Formula	Symmetry	System	Method	Remark	Result
NaGaH4	Cmcm	-	r2SCAN	-	energy of formation -0.16 eV per atom
K₄NaAg₃O₄	I4̄2m	-	r2SCAN	-	energy of formation -0.76 eV per atom
RbScTe₂	R3̄m	-	HLE17	-	hole mass (harmonic mean over directions) 0.393 m_e
Lu₂OSeF₂	R3̄m	-	HSE12+SOC	-	theoretical smallest direct gap 3.963 eV
NbAuAl₂	P4/mmm	-	PET-OMat-S (machine-learned potential)	-	shear modulus (Hill average) 65.57 GPa; Young's modulus (Hill average) 169.9 GPa; elastic constant C11 208.6 GPa; elastic constant C12 123.0 GPa; elastic constant C13 96.62 GPa; elastic constant C33 202.2 GPa
Ca₂MgPAs	Cmc2₁	+1.6% (010) biaxial strain	r2SCAN	-	lowest optical phonon at the zone centre (negative if imaginary) 96.91 cm⁻¹; mean electronic relative permittivity 7.411; long-wavelength refractive index (mean over directions) 2.722
Zn₃CoN	P4/mmm	+2% uniaxial deformation along [001]	LDA	-	density of states within about 0.2 eV of the Fermi level 0.443 states/eV per atom; spin polarisation near the Fermi level -9.10 %; largest spin moment on one atom 0.531 μB
Sc₃In₃BN₇	R3m	-	PBEsol	doubtful	mean electronic relative permittivity 11.64; long-wavelength refractive index (mean over directions) 3.412